DFT-r2SCAN gives a (105) slab of ThCr2Si2-type Ir₂SmSi₂ a work function Φ of 3.93 eV. DFT-r2SCAN gives the (211) surface of Dy3Rh4Ge13 [Pm-3n] a work function Φ of 4.31 eV. DFT-r2SCAN gives a (130) slab of Mo₃C₂ [Cmcm] a work function Φ of 4.15 eV. DFT-r2SCAN gives a (101̄7) slab of W₃TaHf₂ [R3̄m] a work function Φ of 3.64 eV. DFT-PBEsol gives the (010) surface of Pd5Au4Al [Cmmm] a work function Φ of 5.39 eV. r²SCAN+rVV10 predicts that a (0001) slab of Zr₂CCl [R3̄m] has a work function Φ of 4.18 eV. DFT-r2SCAN predicts that a (100) slab of Al₂Ga₂Co [P4mm] (non-spin-polarized) has a work function Φ of 4.17 eV. DFT-r2SCAN gives a (0001) slab of Pt₄Si [R3̄m] a work function Φ of 5.27 eV.